adsorbate-free W(110) against non-crystalline Si$_3$N$_4$ with 4.3 NH$_2$ and 4.3 NH per square nanometre, initial uptake of HfI4 after the inhibitor acetylacetone (enol) (100 Pa; a layer with a one-molecule gap in each cell wherever it stays), precursor at 10 Pa / transition-state theory on optB88-vdW//r2SCAN+rVV10 (no better than guessing on published processes) (remark: r2SCAN+rVV10 missed its lab check on sticking probabilities; first steps on ideal surfaces, not a film's selectivity; one patch of a glass that a learned potential made; the limits are for a further step that takes 1 s or no time; the slab has a lower form; this approach missed its lab check on selectivity; uptake on Si3N4 may be too high; uptake on W(110) may be too high) / lower estimate of log10 of the relative uptake rate, W(110) vs. Si$_3$N$_4$, at T = 250 °C: 0.0 / lower estimate of log10 of the relative uptake rate, W(110) vs. Si$_3$N$_4$, at T = 350 °C: 8.5 / upper limit of the log10 uptake-rate ratio W(110)/Si$_3$N$_4$ at 250 °C: 21.2 / upper limit of the log10 uptake-rate ratio W(110)/Si$_3$N$_4$ at 350 °C: 18.8